Calculated properties

Crystal  Symmetry  Case  Method  Remark  CBM depth below vacuum [eV]
ordered InTe₀.₅Se₀.₂₅S₀.₂₅  Cm, monoclinic  two-dimensional crystal, 1L  r²SCAN+D3(BJ)  doubtful  4.1
CsKSe  F-43m  (110) surface, 14.2 Å film  PBEsol  -  1.7